Simulation summary

Compound & Space group & Theory & Result \\
\hline
triclinic Bi$_{3}$O$_{2}$(AsO$_{4}$)$_{2}$ & P$\bar{1}$ & r²SCAN & formation enthalpy -1.3 eV/atom \\
monoclinic Ca$_{3}$Rh$_{4}$Sn$_{2}$ & C2/m & r²SCAN & real part of the dielectric function at 633 nm -2.9; imaginary part of the dielectric constant at a wavelength of 633 nm 14 \\
hexagonal Mg$_{5}$Au$_{4}$ & P6$_{3}$/mcm & r²SCAN & CIE 1976 lightness 93; color coordinate a* 0.00; b* value 1; CIELAB chroma 1 \\
orthorhombic Sr$_{2}$Mg$_{5}$In$_{5}$ & Pmmm & r²SCAN & average Bader charge of Sr 1.34 e; average Bader charge of Mg 1.18 e; average Bader charge of In -1.72 e \\
orthorhombic BaZnF$_{4}$ & Pnma & r²SCAN & formation enthalpy -3.4 eV/atom \\
monoclinic Hf$_{3}$Cu$_{4}$Zn$_{2}$ & C2/m & r²SCAN & N_5d(E$_{F}$) of Hf in states/(eV·Hf atom) 1.13; N_3d(E$_{F}$) of Cu in states/(eV·Cu atom) 0.12; N_3d(E$_{F}$) of Zn in states/(eV·Zn atom) 0.016 \\
LaCrO4(OH) & P2_1/c & r2SCAN with spin–orbit coupling & VB spin splitting 0.00 meV; valence-band spin-splitting coefficient α 0.00 eV Å; energy separation of the spin-split conduction bands 0.00 meV; spin-splitting coefficient α for conduction electrons 0.00 eV Å \\
tetragonal SrPtSnGe$_{2}$ & I4mm & r²SCAN & ρλ product along the least favorable axis 20.9 ×10⁻¹⁶ Ω m² \\
Na3MnF7 & Cm & HSE & calculated band gap 3.4 eV \\
tetragonal In$_{4}$Ga$_{5}$Sn & P4/nmm & r²SCAN & width of the energy range where the principal components of Re ε differ in sign 0.00 eV; mean interband ε″ (800–2500 nm) 92 \\
trigonal BiGeSbO$_{6}$ & P$\bar{3}$1c & r²SCAN & Ge 4p orbital occupancy per atom 0.9; occupied Ge 4p band centre relative to the VBM -5.07 eV; Sb 5s orbital occupancy per atom 0.7; occupied Sb 5s band centre relative to the VBM -8.59 eV; Sb 5p orbital occupancy per atom 1.1; occupied Sb 5p band centre relative to the VBM -5.17 eV \\
monoclinic PbBiO$_{2}$(NO$_{3}$) & Cm & r2SCAN+rVV10 & electron effective mass along b 0.88 m₀; effective electron mass at 19° to the [10$\bar{1}$] direction 1.0 m₀; effective electron mass at 19° to the [101] direction 3.1 m₀ \\